First-principles data

crystal; symmetry; case; functional; remark; result
zirconium disilicide; #63; diffusion of interstitial O; r2SCAN+rVV10 on rescaled r2SCAN geometries; "not checked against measurements; an unconverged hop may be higher"; "migration energy for three-dimensional diffusion excluding zero-point energy 1.42 eV; activation energy for three-dimensional migration including r2SCAN zero-point energy 1.40 eV"
cobalt aluminide; #221; diffusion of interstitial Br; PBEsol on rescaled r2SCAN geometries; "not checked against measurements; run without spin, though r2SCAN would give the crystal moments; the small cell strains the interstitial, raising its energy; the small cell strains the saddle, raising its energy"; "migration energy for three-dimensional diffusion excluding zero-point energy 0.49 eV; activation energy for three-dimensional migration including r2SCAN zero-point energy 0.48 eV"
Ni₂Al₃; #164; diffusion of interstitial Br, at the energy minimum Br displaces one Ni atom and sits on its lattice site; RPBE on rescaled r2SCAN geometries; "not checked against measurements; the lowest interstitial has a host atom off its site, which may take a high barrier to reach; reaching this path from the most stable site may cost more"; "migration energy for three-dimensional diffusion excluding zero-point energy 2.51 eV; activation energy for three-dimensional migration including r2SCAN zero-point energy 2.50 eV"
diniobium nitride; #162; diffusion of interstitial C, at the energy minimum C displaces one N atom and sits on its lattice site; PBEsol on rescaled r2SCAN geometries; "not checked against measurements; the lowest interstitial has a host atom off its site, which may take a high barrier to reach; in the undisturbed crystal it would dissolve less, bind to vacancies more strongly and perhaps move faster; reaching this path from the most stable site may cost more"; "migration energy for three-dimensional diffusion excluding zero-point energy 3.51 eV; activation energy for three-dimensional migration including r2SCAN zero-point energy 3.46 eV"
titanium silicon carbide; #194; diffusion of interstitial O, at the energy minimum O displaces one C atom and sits on its lattice site; RPBE on rescaled r2SCAN geometries; "not checked against measurements; the lowest interstitial has a host atom off its site, which may take a high barrier to reach; reaching this path from the most stable site may cost more"; "migration energy for three-dimensional diffusion excluding zero-point energy 4.96 eV; activation energy for three-dimensional migration including r2SCAN zero-point energy 4.97 eV"
WSi2; I4/mmm; P migration by the interstitial mechanism, on the way P takes a site of Si and pushes that atom out; PBEsol on rescaled r2SCAN geometries; "not checked against measurements; reaching this path from the most stable site may cost more"; "migration energy for three-dimensional diffusion excluding zero-point energy 1.29 eV; activation energy for three-dimensional migration including r2SCAN zero-point energy 1.28 eV"
rhenium; #194; diffusion of interstitial F; r²SCAN; "not checked against measurements; reaching this path from the most stable site may cost more"; "migration energy for three-dimensional diffusion excluding zero-point energy 1.55 eV; ZPE-corrected migration barrier for 3D diffusion 1.52 eV"
iridium oxide; #136; diffusion of interstitial He; r2SCAN+rVV10 on rescaled r2SCAN geometries; not checked against measurements; "migration energy for three-dimensional diffusion excluding zero-point energy 1.64 eV; activation energy for three-dimensional migration including r2SCAN zero-point energy 1.67 eV"
Mo3Si; Pm-3n; C migration by the interstitial mechanism; r2SCAN+rVV10 on rescaled r2SCAN geometries; not checked against measurements; "migration energy for three-dimensional diffusion excluding zero-point energy 0.38 eV; activation energy for three-dimensional migration including r2SCAN zero-point energy 0.36 eV"
Au; Fm-3m; N migration by the interstitial mechanism; r²SCAN; this method missed its lab check on diffusivities; "migration energy for three-dimensional diffusion excluding zero-point energy 0.69 eV; ZPE-corrected migration barrier for 3D diffusion 0.65 eV"
cobalt; #225; diffusion of interstitial He, ferromagnetically ordered; PBEsol on rescaled RPBE geometries; not checked against measurements; "migration energy for three-dimensional diffusion excluding zero-point energy 0.18 eV; activation energy for three-dimensional migration including RPBE zero-point energy 0.14 eV"
zirconium nitride; #225; diffusion of interstitial Br, at the energy minimum Br displaces one N atom and sits on its lattice site; PBEsol on rescaled r2SCAN geometries; "not checked against measurements; the small cell strains the interstitial, raising its energy; the small cell strains the saddle, raising its energy"; "migration energy for three-dimensional diffusion excluding zero-point energy 2.78 eV; activation energy for three-dimensional migration including r2SCAN zero-point energy 2.77 eV"